First-principles data

| formula | space group | method | theoretical absorption onset relative to the band gap [eV] | birefringence at 589 nm | optical constant n at 589 nm |
|---|---|---|---|---|---|
| Rb₂Te₂ | Pbam | an independent-particle absorption spectrum (r2SCAN+rVV10, shifted to HSE06's gap) | 0.46 | 0.612 | 2.39 |